Task: estimate the DFT (r2SCAN) result for AgScS2 (P-3m1).
Answer: linear pressure coefficient of Eg -47.2 meV/GPa, calculated hydrostatic deformation potential of the gap (dE_g/dlnV) 3.66 eV, calculated logarithmic volume derivative of the minimum direct bandgap 3.88 eV and bulk modulus (K) 77.5 GPa